Calculated properties

v2-sregTM run on orthorhombic FeVNb (Pmmn), superlattice, 2/2 stacking finished: DOS within ~0.4 eV of E_F = 0.797 states/eV per atom
SCAN run on monoclinic TiHfTe₄ (C2/m) finished: DOS within ~0.4 eV of E_F = 0.386 states/eV per atom
WC run on orthorhombic Ag₂Pd₂Rh₂ZrHf (Pmmm), superlattice, 1/1 stacking finished: DOS within ~0.4 eV of E_F = 0.327 states/eV per atom
TM run on B2 PdAl (Pm-3m) finished: DOS within ~0.4 eV of E_F = 0.325 states/eV per atom
HISS run on rhombohedral AlZnAu₂Sc₄ (R3̄m) finished: DOS within ~0.4 eV of E_F = 0.430 states/eV per atom
HISS run on cubic NiGe₂ (Fm3̄m) finished: DOS within ~0.4 eV of E_F = 0.269 states/eV per atom, arithmetic mean of the Voigt and Reuss shear moduli = 38.94 GPa, E_Hill = 106.1 GPa, C11 = 173.2 GPa, C12 = 106.3 GPa, C44 = 43.12 GPa
v2-sregTM run on tetragonal Ir₂Ru₄Zr₃Hf₃ (P4/mmm), superlattice, 1/1 stacking finished: DOS within ~0.4 eV of E_F = 0.563 states/eV per atom
LDA run on hexagonal AuSn (P6/mmm), superlattice, 4/4 stacking finished: DOS within ~0.4 eV of E_F = 0.395 states/eV per atom
WC run on tetragonal AuZnNi₈Sc₂ (P4̄m2), superlattice, 1/1 stacking finished: DOS within ~0.4 eV of E_F = 0.929 states/eV per atom
LDA run on tetragonal Cu₃TiHf (P4mm), superlattice, 1/1 stacking finished: DOS within ~0.4 eV of E_F = 0.536 states/eV per atom, electron spin polarization in an energy window around E_F = 1.01 %, maximum local spin moment = 0.190 μ_B
r2SCAN run on V4C2SnGe (P-6m2), 1 + 1 superlattice finished: DOS within ~0.4 eV of E_F = 0.689 states/eV per atom
r2SCAN run on hexagonal Ag₂B (P6₃/mmc) finished: DOS within ~0.4 eV of E_F = 0.336 states/eV per atom
rMS-RPBEl run on CaPd2GeSi (I4mm) finished: DOS within ~0.4 eV of E_F = 0.502 states/eV per atom
PBEsol run on tetragonal NiCuO₂ (P4̄m2), superlattice, 2/2 stacking finished: DOS within ~0.4 eV of E_F = 0.574 states/eV per atom, arithmetic mean of the Voigt and Reuss shear moduli = 33.78 GPa, E_Hill = 95.55 GPa, polycrystalline Poisson's ratio ν (Hill average) = 0.414
PBEsol run on tetragonal CuIr₄Fe₃ (P4/mmm) (remark: not the ground state) finished: DOS within ~0.4 eV of E_F = 1.147 states/eV per atom, electron spin polarization in an energy window around E_F = -9.28 %, maximum local spin moment = 2.476 μ_B
WC run on B2 WMo, superlattice, 1/1 stacking finished: DOS within ~0.4 eV of E_F = 0.540 states/eV per atom, arithmetic mean of the Voigt and Reuss shear moduli = 144.5 GPa, E_Hill = 374.9 GPa, polycrystalline Poisson's ratio ν (Hill average) = 0.297, v_L (polycrystal) = 5.811 km/s, S-wave velocity of the polycrystalline material = 3.120 km/s